First-principles data

| Crystal | Space group | Case | Method | λ_ep | Average distance an electron travels between collisions at 300 K [nm] | experiment |
|---|---|---|---|---|---|---|
| nickel monoboride (NiB) | #62 | - | GGA-PBEsol | 0.300 | 7.268 | - |
| B32 lithium aluminide | - | biaxially strained by +0.75% in the (110) plane | GGA-PBEsol | 0.286 | 11.46 | - |
| Y3HfN4 | Cmmm | - | r²SCAN | 0.331 | 12.87 | - |
| Zr2NbMo5 | C2/m | on the lattice of Ti2NbMo5 | r²SCAN | 0.528 | 8.220 | - |
| ordered W0.5Mo0.5 | #65 | - | GGA-PBEsol | 0.344 | 15.03 | - |
| CuAl3 | C2/c | - | r²SCAN | 0.392 | 14.71 | - |
| TiMo2Ru | #71 | at the lattice parameters of TiV2Ru | r²SCAN | 0.438 | 10.17 | - |
| Ta | Im-3m | - | r²SCAN | 1.012 | 3.384 | electron–phonon coupling constant 0.69 (empirical, from tunnelling, Tc and specific heat) |